Q: What does r²SCAN give for copper substituted for silicon at the (112)[11̄0] symmetrical tilt grain boundary in C11b-structured WSi₂ (one solute atom per 0.82 nm²) (remark: not checked against measurements)?
A: The segregation energy from a substitutional site in bulk WSi2 (negative if bound) (most stable site) is -0.51 eV.